rhombohedral Na4SrSi3O9 [No. 155]
functional: r2SCAN
remark: has imaginary modes; without LO-TO splitting
ω_max(Γ): 1070 cm^-1

Al9CrO12(BO3)2 [P1]
functional: r²SCAN+U
remark: without LO-TO splitting
ω_max(Γ): 1401 cm^-1

dhcp La [P63/mmc]
functional: r2SCAN
remark: has imaginary modes; without LO-TO splitting
ω_max(Γ): 69 cm^-1

Cs2Sb3O(PO4)3 [P-1]
functional: r2SCAN
remark: without LO-TO splitting
ω_max(Γ): 1159 cm^-1